Computed values

Crystal & Case & Theory & Remark & ΔE$_B$(O 1s, initial state) with respect to the pristine-film O average [eV] & Defect-induced initial-state shift in the O 1s binding energy of the same atom [eV] \\
\hline
amorphous InGaZnO4 (cooled at 270 K/ps) & O atom (bonded to 1 In and 3 Zn; 3.90 Å from the defect) at an O vacancy holding one H (charge -1; as H on metal; the missing O was bonded to 2 In and 2 Zn; nearest metals Zn at 1.8 Å, In at 2.1 Å, Zn at 2.1 Å, In at 2.4 Å and Ga at 3.3 Å) & r2SCAN & not checked against measurements; a learned potential made the glass; it may ionize in a larger cell; metals trap two of the electrons, and in HSE06 such forms are almost never as stable as charge +1; without the cell's charged background, about 0.2 eV higher per unit of positive charge; with the core hole its sign may differ & -0.07 & -0.20 \\